Q: What does DD-PBE0 on HSE06 geometries give for a complex of a S dopant on a N site and a C dopant on a N site (SN–CN) in wurtzite aluminum nitride (charge +1, spin 1/2, about Cs symmetry, nucleus: C with 4 Al at 1.94 to 2.03 Å, part of the defect and with the most spin)?
A: The ¹³C isotropic hyperfine parameter a_iso is 28.6 MHz, the ¹³C anisotropic hyperfine parameter b (A∥ = a + 2b) is 57.2 MHz and the net spin within the atom's Voronoi cell is 0.638 electrons.

Q: What does HSE06 give for interstitial H in amorphous InGaZnO4 (cooled at 3 K/ps) (mean over 3 sites with 1 In + 1 Ga around the hydroxyl's O, Fermi level at the conduction band minimum, against ½H2) (remark: a learned potential made the glass; not checked against measurements)?
A: The E_form, charge state +1 is -0.84 eV.

Q: What does PBEsol ΔSCF on r2SCAN+rVV10 geometries give for a Nb atom (bonded to 5 Cl, and to O of the surface) of intact adsorbed NbCl5 on Si(100)-(2×1), with one OH and one H on each dimer, and every OH on the same side of the row (coverage 0.85 per nm²) (remark: its lab check passed, but had no case like this; the surface is metastable, as it has a lower form; its calibration, in a metal, may not carry over; less sure, as electrons probably drifted into a level that the hole pulls down; less sure for a transition metal in a compound)?
A: The Nb 3d5/2 core ionization energy (relative to the vacuum level of the surface with no adsorbate, calibrated using one experimental peak) is 210.70 eV.

Q: What does HSE06 on r2SCAN geometries give for a Zn atom (with a share of the trapped electrons; neighbours O at 1.95, 2.04 and 2.34 Å; nearest metal Ga at 2.41 Å; 2.73 Å from the defect) at interstitial H (charge -1; as a hydroxyl; nearest metals Zn at 2.2 Å, Ga at 2.5 Å, Zn at 2.5 Å, Zn at 2.7 Å and Ga at 3.0 Å) in amorphous gallium zinc oxide with an atomic Ga:Zn ratio of 1:1 (remark: such values missed their lab check; a learned potential made the glass; metals trap two of the electrons; the sign means little, as η is near 1)?
A: The ⁶⁷Zn NMR quadrupolar coupling parameter C_Q is 27.5 MHz and the asymmetry parameter η of the electric field gradient tensor is 0.98.

Q: What does ωB97M-V//ωB97X-D3(BJ) give for the gas-phase dissociative ionization e⁻ + BMe2(dmp) → BMe(dmp)⁺ + CH3 + 2 e⁻ (dmp: 3-dimethylaminopropyl) (remark: not checked against measurements)?
A: The thermochemical onset at 0 K is 8.13 eV.

Q: What does optB88-vdW//rev-vdW-DF2 give for AlCl3 on Me-amd-precovered Al/Ni-terminated NiAl(110) (3.0 Me-amd/nm²) (1.64 nm² cell, Me-amd: N,N'-dimethylacetamidinate) (remark: the same calculation in rev-vdW-DF2 missed its lab check on clean surfaces)?
A: The ΔE_ads (negative for stable adsorption) is -0.91 eV.

Q: What does ωB97M-V/SMD//B3LYP-D4 give for INT2 for Ga–P cleavage by H3PO4 in the GaP cluster model Ga(OH)2(H2O)-PH2 in aqueous solution (4 further explicit waters, etchant at 1 mol/L, a path on which the metal first binds the new group; at this point: with the bond whole and a new group other than water on the metal)?
A: The WBI of the Ga–P bond to the leaving group is 0.69, the intrinsic atomic orbital partial charge on the central gallium atom is 1.16 e and the IAO charge q(P) of the leaving atom is 0.33 e.

Q: What does HSE06 give for a Co dopant on a Ti site (CoTi) in antiferrodistortive strontium titanate (charge +1, spin 1, about C1 symmetry, nucleus: O with 1 Ti at 1.88 Å, 1 Co at 1.99 Å and 3 Sr at 2.68 to 2.77 Å, 1.99 Å from the atom with the most spin) (remark: a lower, rearranged state exists; some of the distortion may be the host's own)?
A: The p contribution to the site's PAW-sphere spin magnetisation is -0.016 electrons.

Q: What does r²SCAN give for P on Ge's site in zinc-blende SiGe (F-43m) (an ordered alloy, charge +1, Td symmetry, local vibrational mode: the highest of 2, 3-fold degenerate)?
A: The ν_harm is 424 cm⁻¹ and the harmonic wavenumber for a supercell of 64 lattice sites with single-k-point sampling is 427 cm⁻¹.

Q: What does r²SCAN give for an O atom (bonded to 3 Ga; 3.97 Å from the defect) at interstitial H (charge -1; as H on metal; nearest metals Ga at 1.5 Å, Zn at 2.0 Å, Ga at 3.0 Å, Ga at 3.3 Å and Ga at 3.3 Å) in amorphous gallium zinc oxide with an atomic Ga:Zn ratio of 5:1 (remark: such values missed their lab check; a learned potential made the glass; usually not the lowest form at this charge; includes a lasting rearrangement of the glass)?
A: The ¹⁷O C_Q is 5.39 MHz and the asymmetry parameter η of the electric field gradient tensor is 0.15.

Task: estimate the harmonic transition-state theory on r2SCAN+rVV10//rev-vdW-DF2 result for SiH2Cl2* dissociation to SiH2Cl* + Cl* over Si-precovered, Si-terminated Mo3Si(110) (8.9 adatoms/nm²) (1.35 nm² cell) (remark: the same calculation in rev-vdW-DF2 missed its lab check on clean surfaces' barriers).
Answer: log10 kf(200 °C) in s⁻¹ 4.7, log10 kf(300 °C) in s⁻¹ 5.9, log10 kf(400 °C) in s⁻¹ 6.8, common logarithm of the rate constant of the back reaction in s⁻¹ per site, at 300 °C and unit coverages -1.6 and reactive sticking coefficient at 300 °C (log10) -6.1

Q: What does transition-state theory with Eckart tunneling on r2SCAN-D4//ωB97X-D3(BJ) give for the gas-phase protolysis TiCpCl3 + N2H4 → Ti(NH2NH)Cl3 + CpH (remark: the same calculation in ωB97M-V missed its lab check on rates)?
A: The log10(k∞/cm³ molecule⁻¹ s⁻¹) at 100 °C is -24.8, the log10(k∞/cm³ molecule⁻¹ s⁻¹) at 200 °C is -23.0, the log10(k∞/cm³ molecule⁻¹ s⁻¹) at 300 °C is -21.7 and the log10(k∞/cm³ molecule⁻¹ s⁻¹) at 400 °C is -20.7.

Q: What does r²SCAN give for the 15 non-hydroxyl O atoms (those within 4 Å of the defect) at interstitial H (charge +1; as a hydroxyl; nearest metals Zn at 2.3 Å, Ga at 2.4 Å, In at 2.6 Å, Ga at 3.0 Å and In at 3.0 Å) in In-Ga-Zn oxide (amorphous, 3:2:1 metal atomic ratio) (remark: not checked against measurements; a learned potential made the glass; without the cell's charged background, about 0.2 eV higher per unit of positive charge)?
A: The average initial-state O 1s core-level binding energy shift relative to the same atoms in the defect-free structure is 0.03 eV.

Task: estimate the HSE06 on r2SCAN geometries result for an O atom (bonded to 4 Zn; 3.34 Å from the defect) at an O vacancy (charge 0; the missing O was bonded to 1 In and 3 Zn; nearest metals Zn at 1.7 Å, In at 1.8 Å, Zn at 2.1 Å, Zn at 2.2 Å and Zn at 3.2 Å) in amorphous indium zinc oxide with an atomic In:Zn ratio of 1:5 (remark: such values missed their lab check; a learned potential made the glass; includes a lasting rearrangement of the glass; the sign means little, as η is near 1).
Answer: ¹⁷O C_Q 3.29 MHz

Q: What does BEEF-vdW on rescaled rev-vdW-DF2 geometries give for zinc replacing one titanium atom 2.8 Å below the C54 TiSi2(131) surface terminated by silicon and titanium (axes a < b < c) (remark: the same calculation in rev-vdW-DF2 missed its lab check on pure metals)?
A: The ΔE_sub (Zn from Zn(s), Ti to Ti(s)) is 3.38 eV and the E_seg (vs. equivalent site 4.6 Å deep, negative when this site is preferred) is 0.23 eV.

Q: What does LC-ωPBE give for a regular Si-O bond near the interface of amorphous SiO2 on β-Ga2O3(-201) (1.7 Å into the amorphous SiO2 from interface 1, total charge 0, reaction: Si-O + a free H atom → Si• + H-O) (remark: one path at one site in one model; the bonds that change differ from those named; an end point may not be fully relaxed; a higher saddle may be missing; more than one step, with one saddle converged; not checked against measurements)?
A: The ETS − E(neutral site) − E(free H atom) is 1.42 eV.

Task: estimate the HSE06 result for Ta on Hf's site next to a vacancy of O in HfZrO4 (Pc) (polar orthorhombic phase, Hf and Zr in alternate (001) planes, charge 0, spin 1/2, on the O site with 2 Hf and 2 Zr at a mean 2.19 Å, about C1 symmetry, nucleus: O with 1 Hf at 2.14 Å, 2 Zr at 2.15 to 2.21 Å and 1 Ta at 2.18 Å, 2.18 Å from the atom with the most spin).
Answer: isotropic ¹⁷O hyperfine constant A_iso 1.37 MHz, ¹⁷O anisotropic HFCC A_aniso (A∥ = A_iso + 2A_aniso) -2.87 MHz, nuclear quadrupole coupling constant of ¹⁷O -2.26 MHz, ηQ 0.43, net spin within the atom's Voronoi cell 0.040 electrons and p contribution to the site's PAW-sphere spin magnetisation 0.005 electrons

Task: estimate the PBEsol on HSE06 geometries result for an O vacancy (charge +2; 4.5 Å into the orthorhombic Hf0.5Zr0.5O2 from the interface; nearest its centre are O at 2.1 Å, O at 2.3 Å and Zr at 2.3 Å) in a stack of orthorhombic Hf0.5Zr0.5O2(100)/amorphous SiO2 stack (remark: atoms' shifts narrowly missed their lab check; one small model of the interface; the alloy is an ordered stand-in).
Answer: initial-state O 1s XPS shift produced by the defect at a single atomic site 2.1 Å from its center 0.14 eV, initial-state O 1s XPS shift produced by the defect at a single atomic site 2.3 Å from its center 0.50 eV, initial-state Zr 3d XPS shift produced by the defect at a single atomic site 2.3 Å from its center 0.35 eV, initial-state Hf 4f XPS shift produced by the defect at a single atomic site 2.4 Å from its center -0.04 eV, initial-state Hf 4f XPS shift produced by the defect at a single atomic site 2.5 Å from its center 0.19 eV and initial-state ΔBE(O 1s) due to the defect (avg. of 2 atoms, 2.6 Å from defect center) 0.33 eV

Task: estimate the PBEsol on r2SCAN geometries result for Ru diffusion by exchange with a vacancy in RhAl (rhodium aluminide) (Pm-3m) (starting from Ru on Al's site and a vacancy of Al, whose lowest pair has Ru moved to Rh's site) (remark: not checked against measurements; an upper bound; activation energies built on it missed their lab check).
Answer: migration barrier in all three dimensions 2.49 eV and maximum saddle-point energy of the dopant-moving jumps, with the lowest dopant–vacancy pair as zero 2.03 eV

Task: estimate the r2SCAN+rVV10 result for W(NtBu)2(NMe2)2 adsorbed on fluorinated rutile SnO2(110), with 4.7 terminal F and 4.7 bridging F per nm² (coverage 0.58 per nm², intact) (remark: the gap nearly closes, so it's sensitive to the cell and method).
Answer: shortest W-F bond length between adsorbate and surface 2.16 Å, largest change in d(W–N) from the free to the adsorbed molecule 0.194 Å, largest change in d(C–N) from the free to the adsorbed molecule -0.011 Å and largest change in d(C–H) from the free to the adsorbed molecule -0.010 Å

Q: What does HSE06 ΔSCF on r2SCAN+rVV10 geometries give for an N atom (bonded to 2 C and Hf; N-C 1.44 to 1.46 Å, N-Hf 2.04 Å) of intact adsorbed Hf(NMe2)4 on hydroxylated monoclinic HfO2(-111), with 2.3 terminal OH, 2.3 bridging OH and 2.3 H2O per nm² (coverage 0.76 per nm²) (remark: not checked against measurements; at best metastable, as a reacted form is lower; a bond of the surface opens)?
A: The N 1s XPS peak shift in binding energy, with N bonded to 2 C and one Hf in vapor-phase Hf(NMe2)4 set to zero is -0.58 eV.

Task: estimate the rev-vdW-DF2//r2SCAN+rVV10 result for partially Br-exchanged GaN(10-10) (1.0 OH per nm² replaced by Br), originally with one OH on each top Ga and one H on each top N (0.99 nm² cell).
Answer: shift of the vacuum level from the unmodified surface, relative to the potential deep in the slab 0.26 eV

Task: estimate the r²SCAN result for an O atom (bonded to 3 Ga; 2.98 Å from the defect) at an O vacancy (charge 0; the missing O was bonded to 3 Ga; nearest metals Ga at 1.5 Å, Ga at 1.7 Å, Ga at 2.5 Å, Ga at 3.3 Å and Ga at 3.5 Å) in In-Ga-Zn oxide (amorphous, 1:4:1 metal atomic ratio) (remark: not checked against measurements; a learned potential made the glass; with the core hole its sign may differ).
Answer: initial-state O 1s core-level shift (CLS) from the mean O binding energy in the defect-free film 0.47 eV and initial-state O 1s core-level shift (CLS) from the same atom's binding energy in the pristine structure -0.18 eV

Q: What does binary-encounter-Bethe (BEB) theory on G0W0 levels//ωB97X-D3(BJ) give for gaseous IrMeF3 (name: trifluoro(methyl)iridium) (remark: not checked against measurements; a ground state's spin is unsure)?
A: The peak electron-impact total ionization cross section (TICS) is 11.8 Å² and the electron kinetic energy at the ionisation cross-section peak (E_peak) is 97 eV.

Q: What does r2SCAN+rVV10 give for a freestanding ZrO2 membrane with (100) faces and 6 cation layers, derived from the polar oIII polymorph (Pca2_1) (polar axis c, with 1 × (O added as a peroxide) on each face per 26 Å² cell) (remark: not checked against measurements; the bare film is only metastable; it may have no barrier to the lower form; only metastable)?
A: The peroxide formation energy per added O, referenced to the clean slab and O2 (negative = exothermic) is -0.061 eV and the change in ionization potential relative to the bare film (from the bulk VBM, averaged over both surfaces) is -0.09 eV.

Q: What does r2SCAN+rVV10 give for the band of the bend of OH bonded to three Al (the lower in wavenumber of 2 such; 4 modes per cell) at the reacting site before the step O-H* + HfCl4 → O-HfCl3* + HCl on hydroxylated α-Al2O3(1-102) slab bearing 4.1 terminal and 4.1 bridged OH per square nanometer of surface (1.2 nm² cell) (remark: not checked against measurements)?
A: The out-of-plane IR intensity per cell is 44 km/mol.

Task: estimate the r2SCAN on r2SCAN+rVV10 geometries result for a freestanding HfO2 membrane with (010) faces and 6 cation layers, derived from the polar oIII polymorph (Pca2_1) (polar axis c, 2×1 cell, bare, doped with 2 Y for Hf and 1 O vacancy per 53 Å² cell, dopants in the outermost cation layer at the face with the higher vacuum level before doping) (remark: not checked against measurements).
Answer: solution energy relative to bixbyite Y2O3 and monoclinic HfO2 -0.133 eV per Y and doping-induced change in the vacuum-level step (face with the higher undoped vacuum level minus face with the lower) -1.80 eV

Task: estimate the ωB97M-V//ωB97X-D3(BJ) result for the gas-phase dissociative ionization e⁻ + YCl2(OSiMe3) → YCl2 + OSiMe3⁺ (rearranged) + 2 e⁻ (remark: not checked against measurements).
Answer: thermochemical onset at 0 K 11.79 eV

Task: estimate the optB86b-vdW result for the bilayer of one H-WTe2 layer on one polar α-In2Se3-type Ga2S3 layer (1×1 on 1×1 cells, the polar layer strained to fit, as the polar layer's dipole switches from away from H-WTe2 to toward it) (remark: not checked against measurements; rough, as the gap is nearly or fully closed).
Answer: change in the electrostatic potential step ΔV (vacuum above minus vacuum below) 2.684 V, change in the valence band offset (H-WTe2's edge minus the polar layer's) -1.235 eV, change in the conduction band offset (H-WTe2's edge minus the polar layer's) -1.135 eV and change in the mean electrostatic potential at H-WTe2's atoms relative to the polar layer's 1.216 V

Q: What does HSE06 give for an O vacancy with extra NH, near the a-Al2O3/a-InGa3Zn2O8 interface (0.7 Å into the amorphous Al2O3 from interface 1) (remark: one site in one model; a metastable level; includes a wider rearrangement of the stack; this method missed its lab check)?
A: The E(+2/+1) − EV, with EV of amorphous InGa3Zn2O8 is 2.43 eV.

Task: estimate the r²SCAN result for Sr-Ti co-doped h-BN-like AlN (4.17% Sr, 4.17% Ti of cation sites), constrained to be planar (stress-free, one quasi-random Al44Sr2Ti2N48 cell) (remark: not checked against measurements).
Answer: lattice constant a 3.339 Å and lattice parameter c 4.223 Å

Q: What does LAK on r2SCAN geometries give for GaSb:Be (F-43m, N_Be = 2.7×10²⁰ cm⁻³, 1.56% of Ga sites) (periodic array of neutral dopants, at the undoped r2SCAN+rVV10 lattice, no spin-orbit coupling) (remark: the same calculation in HSE06 missed its lab check)?
A: The optical band gap widening is 0.325 eV, the optical (conductivity) effective mass of holes is 0.313 m0 and the unscreened plasma frequency is 1.10 eV.